PBEsol predicts that a Sb interstitial in rutile GeO2 [P42/mnm] (at the energy minimum of the migration path) (remark: a rival form or path lies close; not checked against measurements) has a minimum principal component of the elastic dipole tensor, charge state +3, Fermi level at the valence band maximum (positive for expansion) of 39.3 eV, an elastic dipole tensor, middle principal component, q = +3, EF at VBM, positive if the defect expands the lattice of 48.1 eV and a highest elastic dipole principal value for the defect with charge +3, Fermi level at the top of the valence band (expansion positive) of 52.3 eV.
PBEsol predicts that a B interstitial in A-La2O3 (at the energy minimum of the migration path) (remark: a rival form or path lies close; the supercell may bias an open shell's anisotropy; not checked against measurements) has a minimum principal component of the elastic dipole tensor, charge state -1, Fermi level at the valence band maximum (positive for expansion) of 14.8 eV, an elastic dipole tensor, middle principal component, q = -1, EF at VBM, positive if the defect expands the lattice of 18.1 eV and a highest elastic dipole principal value for the defect with charge -1, Fermi level at the top of the valence band (expansion positive) of 19.3 eV.
r2SCAN gives the Nb-vacancy pair (Nb_Zr–V_O) in baddeleyite (ZrO2) (most stable configuration of each charge state) (remark: not checked against measurements) a minimum principal component of the elastic dipole tensor, charge state +1, Fermi level at the valence band maximum (positive for expansion) of -8.7 eV, an elastic dipole tensor, middle principal component, q = +1, EF at VBM, positive if the defect expands the lattice of -7.5 eV and a highest elastic dipole principal value for the defect with charge +1, Fermi level at the top of the valence band (expansion positive) of -3.4 eV.
DD-r2SCAN gives the Mg-Ta pair (Mg_Hf–Ta_Hf) in polar orthorhombic HfO2 [Pca21] (most stable configuration of each charge state) (remark: not checked against measurements) a minimum principal component of the elastic dipole tensor, charge state -1, Fermi level at the valence band maximum (positive for expansion) of -4.8 eV, an elastic dipole tensor, middle principal component, q = -1, EF at VBM, positive if the defect expands the lattice of -2.6 eV and a highest elastic dipole principal value for the defect with charge -1, Fermi level at the top of the valence band (expansion positive) of -0.9 eV.
r2SCAN predicts that In on Ge's site next to interstitial Li in diamond-cubic Ge [Fd-3m] (in its lowest form at each charge) has an algebraically smallest eigenvalue of Pij, the elastic dipole tensor, in the 0 charge state (positive if the crystal expands) of 7.5 eV, a middle principal value of the elastic dipole tensor Pij at q = 0 (positive = expands the crystal) of 7.5 eV and a maximum eigenvalue of the elastic dipole tensor Pij for q = 0 (positive = expansive) of 9.3 eV.
r2SCAN predicts that the Mg-Be pair (Mg_Ga–Be_i) in hexagonal GaN (most stable configuration of each charge state) (remark: not checked against measurements) has a minimum principal component of the elastic dipole tensor, charge state +1, Fermi level at the valence band maximum (positive for expansion) of 7.2 eV, an elastic dipole tensor, middle principal component, q = +1, EF at VBM, positive if the defect expands the lattice of 9.9 eV and a highest elastic dipole principal value for the defect with charge +1, Fermi level at the top of the valence band (expansion positive) of 11.8 eV.
DD-r2SCAN predicts that the Hf-Y pair (Hf_Al–Y_Al) in alpha-Al2O3 [R-3c] (most stable configuration of each charge state) (remark: the supercell may bias an open shell's anisotropy; not checked against measurements) has an algebraically smallest eigenvalue of Pij, the elastic dipole tensor, in the 0 charge state (positive if the crystal expands) of 30.8 eV, a middle principal value of the elastic dipole tensor Pij at q = 0 (positive = expands the crystal) of 50.2 eV and a maximum eigenvalue of the elastic dipole tensor Pij for q = 0 (positive = expansive) of 50.2 eV.
r2SCAN gives the P-Ti pair (P_Si–Ti_Hf) in hafnon (HfSiO4) (most stable configuration of each charge state) (remark: the supercell may bias an open shell's anisotropy; not checked against measurements) a minimum principal component of the elastic dipole tensor, charge state -1, Fermi level at the valence band maximum (positive for expansion) of 2.4 eV, an elastic dipole tensor, middle principal component, q = -1, EF at VBM, positive if the defect expands the lattice of 3.4 eV and a highest elastic dipole principal value for the defect with charge -1, Fermi level at the top of the valence band (expansion positive) of 5.8 eV.
DD-r2SCAN predicts that a Cr-for-Zn substitution in wurtzite ZnO [P63mc] (most stable configuration of each charge state) (remark: not checked against measurements) has a minimum principal component of the elastic dipole tensor, charge state +1, Fermi level at the valence band maximum (positive for expansion) of -0.7 eV, an elastic dipole tensor, middle principal component, q = +1, EF at VBM, positive if the defect expands the lattice of 1.7 eV and a highest elastic dipole principal value for the defect with charge +1, Fermi level at the top of the valence band (expansion positive) of 5.4 eV.
DD-r2SCAN gives the N-S pair (N_Si–S_Si) in diamond cubic Si (most stable configuration of each charge state) an algebraically smallest eigenvalue of Pij, the elastic dipole tensor, in the 0 charge state (positive if the crystal expands) of -20.5 eV, a middle principal value of the elastic dipole tensor Pij at q = 0 (positive = expands the crystal) of -20.5 eV and a maximum eigenvalue of the elastic dipole tensor Pij for q = 0 (positive = expansive) of -0.1 eV.
DD-r2SCAN predicts that the Al-Zr pair (Al_Y–Zr_Y) in cubic Y2O3 (most stable configuration of each charge state) (remark: not checked against measurements) has a minimum principal component of the elastic dipole tensor, charge state +1, Fermi level at the valence band maximum (positive for expansion) of -25.5 eV, an elastic dipole tensor, middle principal component, q = +1, EF at VBM, positive if the defect expands the lattice of -12.6 eV and a highest elastic dipole principal value for the defect with charge +1, Fermi level at the top of the valence band (expansion positive) of -8.4 eV.
r2SCAN gives the La-Ti pair (La_Zr–Ti_Hf) in ordered Hf0.5Zr0.5O2 [Pc] (ordered alloy, ground-state structure in each charge state) (remark: the pair may not be bound; the supercell may bias an open shell's anisotropy; not checked against measurements) a minimum principal component of the elastic dipole tensor, charge state -3, Fermi level at the valence band maximum (positive for expansion) of 13.4 eV, an elastic dipole tensor, middle principal component, q = -3, EF at VBM, positive if the defect expands the lattice of 24.6 eV and a highest elastic dipole principal value for the defect with charge -3, Fermi level at the top of the valence band (expansion positive) of 31.4 eV.
PBEsol predicts that a Sb interstitial in 3C-GaP (at the energy minimum of the migration path) (remark: a rival form or path lies close; not checked against measurements) has a minimum principal component of the elastic dipole tensor, charge state -1, Fermi level at the valence band maximum (positive for expansion) of 14.2 eV, an elastic dipole tensor, middle principal component, q = -1, EF at VBM, positive if the defect expands the lattice of 17.2 eV and a highest elastic dipole principal value for the defect with charge -1, Fermi level at the top of the valence band (expansion positive) of 23.8 eV.
r2SCAN gives the Be-Ti pair (Be_Si–Ti_Si) in 4H-SiC (most stable configuration of each charge state) (remark: not checked against measurements) a minimum principal component of the elastic dipole tensor, charge state -2, Fermi level at the valence band maximum (positive for expansion) of 4.4 eV, an elastic dipole tensor, middle principal component, q = -2, EF at VBM, positive if the defect expands the lattice of 7.0 eV and a highest elastic dipole principal value for the defect with charge -2, Fermi level at the top of the valence band (expansion positive) of 7.1 eV.
DD-r2SCAN predicts that the Cu-Si pair (Cu_Ga–Si_As) in cubic GaAs (most stable configuration of each charge state) (remark: the pair may not be bound) has a minimum principal component of the elastic dipole tensor, charge state -2, Fermi level at the valence band maximum (positive for expansion) of -6.9 eV, an elastic dipole tensor, middle principal component, q = -2, EF at VBM, positive if the defect expands the lattice of 0.0 eV and a highest elastic dipole principal value for the defect with charge -2, Fermi level at the top of the valence band (expansion positive) of 0.0 eV.
DD-r2SCAN predicts that Sn on In's site next to a vacancy of In in CuAu-I ordered InGaAs2 [P-4m2] (an ordered alloy, in its lowest form at each charge) (remark: not checked against measurements) has a minimum principal component of the elastic dipole tensor, charge state -1, Fermi level at the valence band maximum (positive for expansion) of -17.2 eV, an elastic dipole tensor, middle principal component, q = -1, EF at VBM, positive if the defect expands the lattice of -8.8 eV and a highest elastic dipole principal value for the defect with charge -1, Fermi level at the top of the valence band (expansion positive) of -6.0 eV.